SiCl2/Ru(0001), clean surface, molecular adsorption, coverage 0.99 nm⁻² by rev-vdW-DF2 (remark: the same calculation in r2SCAN+rVV10 missed its lab check; at best metastable, as a reacted form is lower in r2SCAN+rVV10) -> adsorption energy, defined as E(adsorbate/surface) − E(surface) − E(free adsorbate) -3.36 eV
AlH(CH3)2 adsorbed on Al/Ni-terminated NiAl(110) precovered with 12.8 Al per nm², 0.94 nm² cell by optB88-vdW//rev-vdW-DF2 (remark: the same calculation in rev-vdW-DF2 missed its lab check on clean surfaces) -> energy of adsorption (negative = exothermic) -1.43 eV, adsorption energy relative to that on the clean surface (positive = destabilized) 0.29 eV
cyclo[CH2CH2CH2CH2CH2CH2CHCH]* on Ir(211) by RPBE//rev-vdW-DF2 (remark: the same calculation in rev-vdW-DF2 missed its lab check) -> energy of adsorption (negative = exothermic) -1.12 eV, formation energy relative to CH4(g) and H2(g) 6.94 eV
HCl adsorbed on hydroxylated hexagonal La2O3(0001) with 10.0 OH per nm², molecular adsorption, coverage 0.83 nm⁻² by RPBE-D3//r²SCAN+rVV10 (remark: not checked against measurements; one of several forms of this termination; the surface is metastable, as it has a lower form; at best metastable, as a reacted form is lower in r2SCAN+rVV10) -> adsorption energy, defined as E(adsorbate/surface) − E(surface) − E(free adsorbate) -0.19 eV
SrCp2 adsorbed on α-cristobalite SiO2(101) with 4.9 single silanols per nm², molecular adsorption, coverage 0.61 nm⁻² by rev-vdW-DF2//r²SCAN+rVV10 (remark: the same calculation in r2SCAN+rVV10 missed its lab check) -> adsorption energy, defined as E(adsorbate/surface) − E(surface) − E(free adsorbate) -1.49 eV
B2H6 adsorbed on amorphous InGaZnO4 with 6.9 OH per nm², coverage 0.86 per nm², intact by r²SCAN+rVV10 (remark: not checked against measurements; one small patch, and a learned potential made the glass; the surface is metastable, as it has a lower form; at best metastable, as a reacted form is lower in r2SCAN+rVV10) -> adsorption energy, defined as E(adsorbate/surface) − E(surface) − E(free adsorbate) -0.44 eV
atomic F adsorbed on fluorinated α-Al2O3(0001), with 15.3 bridging F per nm², adsorbate density 0.73 nm^-2 by RPBE-D3//r²SCAN+rVV10 (remark: not checked against measurements; the gap nearly closes, so it's sensitive to the cell and method; a bond of the surface opens) -> adsorption energy, defined as E(adsorbate/surface) − E(surface) − E(free adsorbate) -1.38 eV, energy of adsorption from half an isolated F2 molecule -0.40 eV
SiH2F2/CoSi2(111) (Si-terminated) by rev-vdW-DF2 (remark: this method missed its lab check) -> energy of adsorption (negative = exothermic) -0.22 eV, formation energy taking HF(g), SiH4(g) and H2(g) as reference states -2.69 eV
fluorinated m-HfO2(-111) (18.3 F/nm²) with adsorbed BCl3, molecular adsorption, coverage 0.76 nm⁻² by RPA@PBEsol//r²SCAN+rVV10 (remark: not checked against measurements; the surface is metastable, as it has a lower form) -> adsorption energy, defined as E(adsorbate/surface) − E(surface) − E(free adsorbate) -0.32 eV
GaMe3 adsorbed on Si(111), with one CH3 on each top Si atom, molecular adsorption, coverage 0.87 nm⁻² by r²SCAN+rVV10 (remark: not checked against measurements) -> adsorption energy, defined as E(adsorbate/surface) − E(surface) − E(free adsorbate) -0.44 eV
SiF4 adsorbed on Mo(321) with an Si precoverage of 16.2 nm⁻², cell cross-section 1.11 nm^2 by optB88-vdW//rev-vdW-DF2 (remark: the same calculation in rev-vdW-DF2 missed its lab check on clean surfaces) -> energy of adsorption (negative = exothermic) -0.33 eV, adsorption energy relative to that on the clean surface (positive = destabilized) 0.02 eV
NO adsorbed at the hydroxylated (001) surface of anatase TiO2, with a terminal OH density of 4.7 nm⁻², molecular adsorption, coverage 0.78 nm⁻² by ωB97M-V//r²SCAN+rVV10 (remark: not checked against measurements; the real surface's reconstruction is left out) -> adsorption energy, defined as E(adsorbate/surface) − E(surface) − E(free adsorbate) -0.19 eV
EtOH adsorbed on a free monolayer of MoS2, molecular adsorption, coverage 0.72 nm⁻² by r²SCAN+rVV10 (remark: not checked against measurements) -> adsorption energy, defined as E(adsorbate/surface) − E(surface) − E(free adsorbate) -0.29 eV
Zr(NEtMe)4 adsorbed on bare monoclinic ZrO2(-111), molecular adsorption, coverage 0.75 nm⁻² by r²SCAN+rVV10 (remark: not checked against measurements) -> adsorption energy, defined as E(adsorbate/surface) − E(surface) − E(free adsorbate) -3.60 eV
PhSH adsorbed on amorphous Si3N4 with 4.3 NH2 and 4.3 NH per nm², molecular adsorption, coverage 0.86 nm⁻² by HSE06-D3//r²SCAN+rVV10 (remark: not checked against measurements; one small patch, and a learned potential made the glass; the surface is metastable, as it has a lower form) -> adsorption energy, defined as E(adsorbate/surface) − E(surface) − E(free adsorbate) -0.98 eV
MoCl5 adsorbed on the clean TiN(100) surface, molecular adsorption, coverage 0.86 nm⁻² by vdW-DF2 (remark: the same calculation in r2SCAN+rVV10 missed its lab check) -> adsorption energy, defined as E(adsorbate/surface) − E(surface) − E(free adsorbate) -5.15 eV
RuCp2 adsorbed on Ge(100)-(2×1), with one H on each dimer atom, molecular adsorption, coverage 0.78 nm⁻² by ωB97M-V//r²SCAN+rVV10 (remark: not checked against measurements) -> adsorption energy, defined as E(adsorbate/surface) − E(surface) − E(free adsorbate) -0.66 eV
Si(CH3)3Cl(ads) on clean Cu(100), molecular adsorption, coverage 0.99 nm⁻² by rev-vdW-DF2 (remark: the same calculation in r2SCAN+rVV10 missed its lab check) -> adsorption energy, defined as E(adsorbate/surface) − E(surface) − E(free adsorbate) -0.49 eV
(CH3)3CNH2 adsorbed on Si-terminated hexagonal MoSi2(10-11) by rev-vdW-DF2 (remark: this method missed its lab check) -> energy of adsorption (negative = exothermic) -1.24 eV, formation energy taking CH4(g), NH3(g) and H2(g) as reference states 1.36 eV
AlMe3 adsorbed on bare β-Mo2N(001), molecular adsorption, coverage 0.69 nm⁻² by r²SCAN+rVV10 (remark: this method missed its lab check; counts from the monomer, though the vapour can be largely dimers; the surface is metastable, as it has a lower form) -> adsorption energy, defined as E(adsorbate/surface) − E(surface) − E(free adsorbate) -2.65 eV
Si2H6 adsorbed on Si-terminated ZrSi2(021) (axes c < a < b) by optB88-vdW//rev-vdW-DF2 (remark: the same calculation in rev-vdW-DF2 missed its lab check; a pose with a barely broken bond is lower; some starts fell apart, so it may be short-lived) -> energy of adsorption (negative = exothermic) -0.52 eV, formation energy relative to SiH4(g) and H2(g) -0.39 eV
SiH4 on AlN(10-10) with full OH coverage of the top Al atoms and full H coverage of the top N atoms (one per atom), molecular adsorption, coverage 1.08 nm⁻² by HSE06-D3//r²SCAN+rVV10 (remark: not checked against measurements; the surface is metastable, as it has a lower form) -> adsorption energy, defined as E(adsorbate/surface) − E(surface) − E(free adsorbate) -0.35 eV
CH3C(CH2)CH3 on Rh(111) by RPBE//rev-vdW-DF2 (remark: the same calculation in rev-vdW-DF2 missed its lab check) -> energy of adsorption (negative = exothermic) 0.04 eV, formation energy relative to CH4(g) and H2(g) 3.71 eV